Calculated properties

compound; symmetry; method; remark; formation energy referenced to the I4/mmm phases of TaNb8 and TiNb8 [meV/atom]
TaTiNb16; C2/m; r2SCAN; doubtful: it includes the strain energy of another functional's geometry; -1.053